Simulation summary

## monoclinic Hg3Cd3S2Te4 [Pm], Sb_{Te} center (site 3 of 4), 1 in every 8 substituted
r2SCAN results
substitutional energy: 1.4 eV

## monoclinic Cd6S5Se [C2], neutral V_{Cd} center (site 2 of 3), 36-site supercell
HSE06 results
calculated largest energy gap near the Fermi level: 1.996 eV
calculated energy of the lowest unoccupied state relative to the highest occupied state: 0.000 eV

## Sc2GaAlN4 [Pm], Zn substituting for Ga, 1 in 4
PBEsol results
cell spin magnetic moment: 1 μ_B
maximum local spin moment: 0.250 μ_B

## tetragonal BiAu3Pd12 [P4/mmm], neutral V_{Au} center (site 2 of 2), 32-site supercell
r2SCAN results
average outward displacement of the defect's nearest neighbors: -0.052 Å
maximum displacement of a host atom from its unrelaxed position: 0.086 Å

## cubic BiPdTi6 [Pm-3], Pb_{Bi} center, 1 in every 4 substituted
HSE06 results
substitutional energy: 0.2 eV

## AlCu2, thin (10-10)-oriented layer, slab thickness ca. 11 Å, Miller indices {211} in the underlying cubic lattice, Ag substitution at the outermost Al positions
PBEsol results
calculated Eg: 0.0 eV

## tetragonal GaNi3Ca2Si4 [P-4m2], Sc_{Ca} center, 1 in every 8 substituted
PET-MAD-S 1.6 (machine-learned potential) results
substitutional energy: -0.6 eV

## monoclinic ReTl2Cl2Br4 [C2/m], (0 0 1) surface plane, 17.7 Å thick film
r2SCAN results
remark: not the ground state
maximum local spin moment: 2.034 μ_B

## MgY4Rh5 [P4/mmm]
PBEsol results
mean density of states in a window of roughly ±0.4 eV centred on EF: 0.427 states/eV per atom

## trigonal VHf2N3 [P-3m1], neutral Va_{V} center, 24-site supercell
r2SCAN results
remark: doubtful
average outward displacement of the defect's nearest neighbors: 0.088 Å
maximum displacement of a host atom from its unrelaxed position: 0.096 Å

## In6GaAs2Sb5 [Cm], neutral Sb-on-As antisite (next to 1 Ga and 3 In), 42-atom cell
HISS results
calculated energy of the lowest unoccupied state relative to the highest occupied state: 0.000 eV

## orthorhombic Zr2Hf6CN7 [Pmmm], neutral V_{Hf} center (site 1 of 4), 32-site supercell
PBEsol results
mean density of states in a window of roughly ±0.4 eV centred on EF: 0.248 states/eV per atom

## rhombohedral NiSeS [R-3m], 2D sheet, 2-layer
r2SCAN+D3(BJ) results
remark: doubtful
mean interlayer distance: 9.824 Å

## monoclinic Nb2ScLuO8 [P2]
r2SCAN results
ΔHf: -3.4 eV atom⁻¹

## tetragonal dihafnium silicide [I4/mcm], Au_{Si} center, 1 in every 8 substituted
mBEEF results
substitutional energy: 1.2 eV

## tetragonal TaFr2SCl5 [I4mm]
DD-r2SCANH results
calculated largest energy gap near the Fermi level: 4.869 eV
calculated energy of the lowest unoccupied state relative to the highest occupied state: 4.869 eV

## L12 NbRu3 [Pm-3m], Si substituting for Nb, 25% Si
optB88-vdW results
mean density of states in a window of roughly ±0.4 eV centred on EF: 1.054 states/eV per atom

## tetragonal VTa2O6 [P42/mnm], Ge_{O} center (site 1 of 2), 1 in every 24 substituted
PBEsol results
remark: not the ground state; doubtful: the cell isn't fully relaxed
substitutional energy: 8.5 eV

## rhombohedral ZnPt2IrSc4 [R-3m], Mg_{Sc} center (8-fold site), 1 in every 16 substituted
r2SCAN+SOC results
remark: doubtful: it includes the strain energy of another functional's geometry
substitutional energy: 0.7 eV

## tetragonal PdNb2 [I4/mcm], (1 0 1) surface plane, 6.0 Å thick film
BEEF-vdW results
mean density of states in a window of roughly ±0.2 eV centred on EF: 1.085 states/eV per atom

## trigonal TiNaKF6 [P312]
r2SCAN+D3(BJ)-ATM results
calculated largest energy gap near the Fermi level: 5.642 eV
calculated energy of the lowest unoccupied state relative to the highest occupied state: 5.642 eV

## orthorhombic CsB2TaO6 [Pmn21], P_{O} center (site 1 of 4), 1 in every 24 substituted
r2SCAN results
substitutional energy: 6.7 eV

## monoclinic ZrHf3S2Se6 [Pm], 2D sheet, 1 layer thick
rVV10 results
ΔHf: -1.3 eV atom⁻¹

## Zr5S2Se8 [C2/m], neutral Se vacancy (site 4 of 4), 30-atom cell
rVV10 results
remark: doubtful: the moment doesn't fit the electron count, so bands are partly filled on this k-mesh
calculated largest energy gap near the Fermi level: 0.440 eV
calculated energy of the lowest unoccupied state relative to the highest occupied state: 0.000 eV

## IrBiTe [P213], (001) surface, 16.3 Å film
LDA results
EA: 4.8 eV

## cubic CuIrHfSc [F-43m], (1 1 0) surface plane, 11.4 Å thick film
HSE06 results
work function: 3.9 eV

## rhombohedral Sc2SbTe [R-3m], Zr_{Sc} center, 1 in every 14 substituted
optB86b-vdW results
mean density of states in a window of roughly ±0.4 eV centred on EF: 0.565 states/eV per atom

## rhombohedral Al2Au4ScMg [R-3m], neutral Al_{Au} center (next to 4 Al, 6 Au, 3 Mg and 1 Sc), 32-site supercell
HISS results
mean density of states in a window of roughly ±0.4 eV centred on EF: 0.285 states/eV per atom

## rhombohedral TaNa3Te4 [R3m]
r2SCAN results
volume: 33 Å3/atom

## silicon ditelluride, Al_{Si} center in a sheet, 1 in every 8 substituted
r2SCAN results
calculated largest energy gap near the Fermi level: 1.581 eV
calculated energy of the lowest unoccupied state relative to the highest occupied state: 0.000 eV

## cubic CdSn3S4 [Pm-3m]
r2SCAN results
ΔHf: -0.5 eV atom⁻¹

## orthorhombic Al4InAs3Sb2 [Imm2]
HSE12s results
calculated Eg: 1.6 eV